First-principles data

When CoZnZr(10-10) (space group P-62m) (17.6 Å thick) is calculated with rVV10 (remark: doubtful: it includes the strain energy of another functional's geometry), the surface energy per unit area is 2.06 J m⁻².
When the (010) surface of Pb3SeTe2 (space group Pmmn) (6.4 Å film) is calculated with PET-OMAD-S (machine-learned potential), the surface energy per unit area is 0.15 J m⁻².
We ran r²SCAN+SOC on HfN4NbZr2(11-20) (space group R-3m) (4.8 Å thick) (remark: doubtful: it includes the strain energy of another functional's geometry) and found that its surface energy per unit area is 2.77 J m⁻².
When MoN3Ta2(11-20) (space group P-6m2) (8.7 Å thick) is calculated with HSE (remark: doubtful: it includes the strain energy of another functional's geometry), the surface energy per unit area is 2.70 J m⁻².
When AsCaLaSe(11-20) (space group R3m) (6.4 Å thick) is calculated with HSE, the surface energy per unit area is 1.07 J m⁻².
When Cl6InLi2Rb(11-20) (space group R-3) (12.7 Å thick) is calculated with vdW-DF-C09 (remark: doubtful: it includes the strain energy of another functional's geometry), the surface energy per unit area is 0.37 J m⁻².
When InLa2Ni2(100) (space group P4/mbm) (11.3 Å thick) is calculated with LDA (remark: doubtful: it includes the strain energy of another functional's geometry), the surface energy per unit area is 1.29 J m⁻².
We ran MACE-MPA-0 (machine-learned potential) on the (110) surface of VAu8 (space group I4/mmm) (6.2 Å film) (remark: not the ground state) and found that its surface energy per unit area is 0.74 J m⁻².
We ran LDA+U on Al2O7V2(001) (space group C2/c) (4.8 Å thick) (remark: doubtful: it includes the strain energy of another functional's geometry) and found that its surface energy per unit area is 1.62 J m⁻².
We ran HSEsol on CaLa5(110) (space group P4/mmm) (10.3 Å thick) (remark: doubtful: it includes the strain energy of another functional's geometry) and found that its surface energy per unit area is 0.75 J m⁻².
We ran r²SCAN on AgAl2Au2Ca(11-20) (space group P-3m1) (6.6 Å thick) and found that its surface energy per unit area is 1.10 J m⁻².
We ran rVV10+SOC on the (11-20) surface of BaBePH (space group P3m1) (13.9 Å film) and found that its surface energy per unit area is 0.69 J m⁻².
When the (010) surface of CaRuGa2 (space group Pnma) (10.2 Å film) is calculated with r²SCAN, the surface energy per unit area is 1.14 J m⁻².
When the (100) surface of SrZnBiSb (space group I4/mmm) (6.7 Å film) is calculated with HISS+SOC (remark: doubtful: it includes the strain energy of another functional's geometry), the surface energy per unit area is 0.58 J m⁻².
We ran HISS on N2ScY(001) (space group I41/amd) (13.9 Å thick) (remark: doubtful: it includes the strain energy of another functional's geometry) and found that its surface energy per unit area is 1.22 J m⁻².
When Al2CuNi2(11-20) (space group R3m) (5.3 Å thick) is calculated with HSE (remark: doubtful: it includes the strain energy of another functional's geometry), the surface energy per unit area is 1.61 J m⁻².
We ran GGA-PBEsol on HgSe6Sn5(010) (space group C2/m) (12.5 Å thick) and found that its surface energy per unit area is 0.33 J m⁻².
We ran PET-MAD-S 1.6+D3(BJ) (machine-learned potential) on the (11-20) surface of Li2BaSrSb2 (space group P-3m1) (12.1 Å film) and found that its surface energy per unit area is 0.78 J m⁻².
When Al3AsB2P4(010) (space group Cm) (5.3 Å thick) is calculated with PBEsol+D3(BJ) (remark: doubtful: it includes the strain energy of another functional's geometry), the surface energy per unit area is 1.35 J m⁻².
We ran HSE on Sb2Ti8Zn(001) (space group C2/m) (19.1 Å thick) (remark: doubtful: it includes the strain energy of another functional's geometry) and found that its surface energy per unit area is 1.59 J m⁻².
When the (11-20) surface of TiVMo2N4 (space group P-6m2) (4.2 Å film) is calculated with HSE12 (remark: doubtful: it includes the strain energy of another functional's geometry), the surface energy per unit area is 2.88 J m⁻².
We ran r²SCAN on HfSb2ScTi2(100) (space group I4mm) (5.9 Å thick) and found that its surface energy per unit area is 1.65 J m⁻².
We ran GGA-PBEsol on Co2CuRu3(010) (space group Amm2) (3.9 Å thick) and found that its surface energy per unit area is 2.99 J m⁻².
When Al5Co4Zn(110) (space group P4/mmm) (6.0 Å thick) is calculated with MACE-MPA-0 (machine-learned potential), the surface energy per unit area is 1.72 J m⁻².
We ran HSE on Mo2Nb4W3(10-10) (space group P-3m1) (15.6 Å thick) (remark: doubtful: it includes the strain energy of another functional's geometry) and found that its surface energy per unit area is 3.37 J m⁻².
We ran BLYP on Mg2Si(100) (space group P4/nmm) (4.1 Å thick) (remark: doubtful: it includes the strain energy of another functional's geometry) and found that its surface energy per unit area is 0.48 J m⁻².
When N5Ti6(110) (space group C2/m) (12.8 Å thick) is calculated with BEEF-vdW (remark: doubtful: it includes the strain energy of another functional's geometry), the surface energy per unit area is 2.46 J m⁻².
We ran PET-OMAD-S (machine-learned potential) on SnZr3(111) (space group Pm-3m) (10.2 Å thick) and found that its surface energy per unit area is 1.49 J m⁻².
When CsF3Na2(010) (space group Immm) (6.9 Å thick) is calculated with SOGGA (remark: doubtful: it includes the strain energy of another functional's geometry), the surface energy per unit area is 0.30 J m⁻².
We ran EAM (force field) on CoFeNi2Pt4(100) (space group I4/mmm) (3.8 Å thick) and found that its surface energy per unit area is 2.64 J m⁻².
When the (101) surface of ThP2S6 (space group P42/m) (11.3 Å film) is calculated with r²SCAN, the surface energy per unit area is 0.31 J m⁻².
When Ag2Al5Ni(11-20) (space group R3m) (5.7 Å thick) is calculated with LDA (remark: doubtful: it includes the strain energy of another functional's geometry), the surface energy per unit area is 1.32 J m⁻².